Relaxed structures from a DFT study of Pt on Si's site next to Se on Si's site in Si (Fd-3m)

They can include metastable forms, forms that only their symmetry keeps from distorting, and reference structures, such as a clean host or a free molecule. Many lattices were held, and may come from another functional. Learned potentials proposed many of the starting structures, and made any amorphous part.

A supercell with the defect (1 Pt, 1 Se and 214 Si atoms, charge +2), relaxed in r2SCAN:
216
Lattice="16.3327 0 0 0 0 16.3327 0 -16.3327 0" pbc="T T T"
Si 0.682 -4.722 0.615
Si 3.372 -2.035 0.622
Si 6.126 -15.651 0.68
Si 11.526 -15.639 0.697
Si 3.393 -12.942 0.683
Si 8.83 -12.919 0.683
Si 14.275 -12.887 0.696
Si 0.681 -10.2 0.682
Si 6.113 -10.209 0.678
Si 11.559 -10.191 0.683
Si 3.398 -7.479 0.669
Si 8.844 -7.479 0.679
Si 14.292 -7.483 0.679
Si 6.12 -4.761 0.669
Si 11.573 -4.76 0.688
Si 8.839 -2.044 0.684
Si 0.712 -15.52 0.814
Si 14.141 -2.085 0.831
Si 4.762 -14.294 2.038
Si 2.036 -11.568 2.038
Si 7.473 -11.561 2.045
Si 4.756 -8.842 2.037
Si 10.2 -8.836 2.046
Si 15.652 -8.84 2.041
Si 2.043 -6.098 2.012
Si 7.481 -6.12 2.038
Si 12.932 -6.125 2.039
Si 4.742 -3.407 2.016
Si 10.204 -3.398 2.042
Si 15.674 -3.397 2.04
Si 2.031 -0.704 2.039
Si 7.481 -0.679 2.042
Si 10.181 -14.272 2.059
Si 15.6 -14.224 2.109
Si 12.912 -11.541 2.06
Si 12.854 -0.633 2.118
Si 3.394 -15.647 3.395
Si 8.831 -15.649 3.413
Si 14.275 -15.639 3.446
Si 0.684 -12.896 3.437
Si 6.116 -12.928 3.405
Si 11.559 -12.92 3.413
Si 3.4 -10.208 3.397
Si 8.841 -10.204 3.404
Si 14.288 -10.191 3.412
Si 0.68 -7.468 3.384
Si 6.123 -7.487 3.396
Si 11.565 -7.479 3.406
Si 3.398 -4.76 3.392
Si 8.844 -4.764 3.399
Si 14.284 -4.76 3.398
Si 0.673 -2.037 3.421
Si 6.107 -2.038 3.386
Si 11.529 -2.047 3.443
Si 2.038 -8.842 4.749
Si 2.036 -14.291 4.766
Si 7.474 -14.287 4.77
Si 12.913 -14.272 4.79
Si 4.757 -11.567 4.764
Si 10.199 -11.561 4.772
Si 15.641 -11.546 4.785
Si 7.483 -8.845 4.763
Si 12.925 -8.836 4.771
Si 4.764 -6.127 4.753
Si 10.206 -6.12 4.765
Si 15.655 -6.119 4.757
Si 2.044 -3.406 4.764
Si 7.48 -3.403 4.752
Si 12.93 -3.398 4.768
Si 4.755 -0.682 4.757
Si 10.184 -0.671 4.787
Si 15.647 -0.675 4.781
Si 6.116 -15.655 6.126
Si 0.681 -15.65 6.132
Si 11.558 -15.649 6.141
Si 3.401 -12.934 6.126
Si 8.841 -12.93 6.13
Si 14.288 -12.919 6.141
Si 0.686 -10.2 6.133
Si 6.124 -10.211 6.122
Si 11.567 -10.204 6.13
Si 3.406 -7.495 6.111
Si 8.849 -7.487 6.123
Si 14.293 -7.479 6.128
Si 0.682 -4.767 6.122
Si 6.129 -4.769 6.113
Si 11.573 -4.764 6.127
Si 3.404 -2.044 6.122
Si 8.836 -2.043 6.135
Si 14.288 -2.044 6.133
Si 4.759 -14.293 7.489
Si 10.201 -14.287 7.498
Si 15.653 -14.288 7.491
Si 2.039 -11.581 7.491
Si 7.483 -11.569 7.488
Si 12.926 -11.561 7.499
Si 4.765 -8.853 7.48
Si 10.208 -8.845 7.489
Si 15.653 -8.845 7.49
Si 2.047 -6.136 7.47
Si 7.491 -6.127 7.481
Si 12.934 -6.121 7.491
Si 4.775 -3.407 7.471
Si 10.219 -3.403 7.491
Si 15.657 -3.405 7.482
Si 2.044 -0.683 7.482
Si 7.483 -0.68 7.489
Si 12.93 -0.679 7.491
Si 14.292 -15.651 8.846
Si 6.125 -12.937 8.847
Si 3.406 -10.222 8.841
Si 8.849 -10.211 8.847
Si 0.693 -7.492 8.841
Si 6.133 -7.496 8.838
Si 11.576 -7.487 8.848
Si 3.423 -4.786 8.817
Si 8.859 -4.769 8.842
Si 0.69 -2.051 8.839
Si 6.134 -2.052 8.838
Si 3.401 -15.663 8.85
Si 8.846 -15.655 8.856
Si 0.681 -12.949 8.865
Si 11.566 -12.928 8.856
Si 14.294 -10.208 8.858
Si 14.302 -4.761 8.851
Si 11.585 -2.038 8.864
Si 2.045 -14.321 10.232
Si 7.483 -14.293 10.213
Si 12.934 -14.294 10.21
Si 4.765 -11.58 10.207
Si 10.208 -11.567 10.215
Si 15.657 -11.578 10.217
Si 2.048 -8.861 10.197
Si 7.492 -8.853 10.207
Si 12.934 -8.842 10.215
Si 4.776 -6.136 10.195
Si 10.219 -6.127 10.208
Si 15.658 -6.135 10.196
Si 2.068 -3.426 10.165
Si 7.501 -3.407 10.197
Si 12.956 -3.407 10.23
Si 4.782 -0.685 10.19
Si 10.215 -0.682 10.216
Si 15.659 -0.686 10.194
Si 3.422 -7.513 11.549
Si 0.731 -4.792 11.535
Si 6.155 -4.786 11.548
Si 3.448 -2.093 11.523
Si 0.682 -15.72 11.602
Si 6.122 -15.663 11.57
Si 11.576 -15.647 11.577
Si 3.399 -12.943 11.572
Si 8.845 -12.934 11.571
Si 14.288 -12.942 11.579
Si 0.683 -10.211 11.568
Si 6.131 -10.222 11.565
Si 11.575 -10.208 11.572
Si 8.86 -7.495 11.566
Si 14.302 -7.479 11.573
Si 11.579 -4.76 11.574
Si 8.85 -2.044 11.568
Si 14.349 -2.035 11.599
Si 4.739 -14.321 12.926
Si 10.206 -14.291 12.935
Si 15.682 -14.303 12.94
Si 2.046 -11.569 12.926
Si 7.481 -11.581 12.933
Si 12.934 -11.568 12.936
Si 4.774 -8.861 12.924
Si 10.222 -8.842 12.933
Si 15.657 -8.849 12.928
Si 2.065 -6.161 12.906
Si 7.502 -6.136 12.924
Si 12.959 -6.098 12.929
Si 4.807 -3.426 12.904
Si 10.208 -3.406 12.927
Si 15.795 -3.402 12.912
Si 2.062 -0.842 12.909
Si 7.49 -0.683 12.927
Si 12.933 -0.704 12.941
Si 3.437 -4.792 14.24
Si 3.369 -15.72 14.289
Si 8.839 -15.65 14.291
Si 14.157 -15.52 14.259
Si 0.675 -12.914 14.296
Si 6.106 -12.949 14.29
Si 11.535 -12.896 14.288
Si 3.404 -10.211 14.289
Si 8.838 -10.2 14.286
Si 14.289 -10.2 14.291
Si 0.689 -7.49 14.282
Si 6.13 -7.493 14.279
Si 11.588 -7.468 14.292
Si 8.85 -4.767 14.289
Si 14.356 -4.722 14.29
Si 6.133 -2.051 14.282
Si 11.55 -2.037 14.299
Pt 0.617 -1.962 14.355
Si 2.06 -3.403 15.509
Si 2.032 -14.303 15.623
Si 4.755 -11.579 15.647
Si 2.044 -8.849 15.647
Si 4.776 -6.135 15.646
Si 10.215 -6.12 15.649
Si 15.66 -6.131 15.644
Si 7.489 -3.405 15.648
Si 12.932 -3.397 15.63
Si 4.778 -0.686 15.645
Si 7.481 -14.289 15.651
Si 12.862 -14.224 15.704
Si 15.648 -11.554 15.656
Si 10.187 -11.546 15.663
Si 7.482 -8.845 15.651
Si 12.931 -8.84 15.652
Si 10.191 -0.676 15.658
Se 15.476 -0.542 15.828
